Simulation summary

We ran HSE06 on the CdCu2GeSe3Te(110) surface (Cm) (top layer half a layer of Cd, then Te, from the bulk band edges) and found that its CBM depth below vacuum is 4.2 eV.
We ran HSE06 on the (010) facet of barium hexahydroxocuprate(II) (Ba2Cu(OH)6) (P21/c) (top layer H, then half a layer of O4H2 and BaH, from the bulk band edges) and found that its CBM depth below vacuum is 1.6 eV.
When the F6Ni3O6Sb4(110) surface (I-43m) (top layer half a layer of Ni2F2, then Sb, from the bulk band edges) is calculated with HSE06, the CBM depth below vacuum is 2.5 eV.
When the CaO3Pt(001) surface (Cmcm) (top layer O, then Pt, from the bulk band edges) is calculated with HSE06, the CBM depth below vacuum is 4.4 eV.
We ran HSE06 on the C4H7N8NaO3(10-1) surface (P-1) (top layer 2 N, then Na, from the bulk band edges) and found that its CBM depth below vacuum is 2.5 eV.
We ran r²SCAN+rVV10 on the (100) surface of RbBa4Sb3O (I4/mcm) (ending in 2 Ba over Sb, from the bulk band edges) and found that its CBM depth below vacuum is 1.3 eV.
We ran HSE06 on the B2FO4Sb(10-10) surface (P32) (top layer O, then SbF, from the bulk band edges) and found that its CBM depth below vacuum is 2.3 eV.
When the (001) facet of nickel pyrovanadate (Ni2V2O7) (P21/c) (top layer O (out of NiVO), then half a layer of O, NiV (out of NiVO) and O, from the bulk band edges) is calculated with HSE06, the CBM depth below vacuum is 5.0 eV.
We ran r²SCAN+rVV10 on the C14H14Cl2N4Pb(001) surface (P2/c) (top layer H, then C, NH, C (out of CCl), 2 H, CH, C, H, C, H, CN, C, C, CN, H, C, H, C, CH, 2 H, CCl, NH, C, H, Pb, H, C, NH, CCl and 2 H, from the bulk band edges) and found that its CBM depth below vacuum is 3.9 eV.
We ran HSE06 on the (114) surface of Hf3ZrO8 (I-42m) (ending in half a plane of O over half a plane of O and 2 Hf, from the bulk band edges) and found that its CBM depth below vacuum is 2.9 eV.
We ran HSE06 on the (10-1) surface of AgMo3O6(PO4)2 (P21/m) (ending in Ag (out of AgMo) over 2 O, Mo, O, O, O, O, Mo (out of AgMo) and P, from the bulk band edges) and found that its CBM depth below vacuum is 4.5 eV.
When the (10-10) facet of barium tetragermanate (BaGe4O9) (P321) (top layer GeO2, then GeO2, from the bulk band edges) is calculated with HSE06, the CBM depth below vacuum is 4.2 eV.
We ran r2SCAN on the Ag2F8GeSr(001) surface (P2/m) (top layer 3 F, then SrGe, from the bulk band edges) and found that its CBM depth below vacuum is 4.2 eV.
When the ordered Ga0.5Al0.5Sb(11-20) surface (R3m) (top layer GaAlSb2, then GaAlSb2, from the bulk band edges) is calculated with r²SCAN+rVV10, the CBM depth below vacuum is 4.2 eV.
When the (100) facet of magnesium nitrate (Mg(NO3)2) (Pa-3) (top layer O, then NO, from the bulk band edges) is calculated with HSE06, the CBM depth below vacuum is 4.3 eV.
When the Ag3N5O6(010) surface (Cmc21) (top layer 2 O, then Ag, from the bulk band edges) is calculated with r2SCAN, the CBM depth below vacuum is 3.5 eV.
When the (010) facet of manganese(IV) sulfate (Mn(SO4)2) (C2/m) (top layer 2 O, then MnS2O4, from the bulk band edges) is calculated with r²SCAN+U+rVV10, the CBM depth below vacuum is 6.9 eV.
We ran r2SCAN on the (111) facet of silver monoxide (AgO) (P21/c) (top layer O, then 2 Ag, from the bulk band edges) and found that its CBM depth below vacuum is 5.8 eV.
We ran r2SCAN on the zircon-type yttrium arsenate(101) surface (top layer Y, then 2 O, from the bulk band edges) and found that its CBM depth below vacuum is 1.2 eV.
When the CF2Ho2(0001) surface (P-3m1) (top layer F, then Ho, from the bulk band edges) is calculated with r2SCAN (remark: 4f levels left out), the CBM depth below vacuum is 2.6 eV.
When the perovskite potassium nickel trifluoride(100) surface (Pm-3m) (top layer KF, then NiF2, from the bulk band edges) is calculated with HSE06, the CBM depth below vacuum is 0.4 eV.
We ran r2SCAN on the 6H-zinc(II) selenide(10-10) surface (top layer ZnSe, then ZnSe, from the bulk band edges) and found that its CBM depth below vacuum is 4.3 eV. In experiments on ZnSe (cubic, F-43m), the electron affinity is 4.09 eV.
We ran HSE06 on the (010) surface of BaBe(PO4)F (Cc) (ending in O over O, from the bulk band edges) and found that its CBM depth below vacuum is 0.4 eV.
We ran HSE06 on the (110) facet of beryllium diphosphide (BeP2) (C2/c) (top layer 2 P, then BeP, from the bulk band edges) and found that its CBM depth below vacuum is 4.5 eV.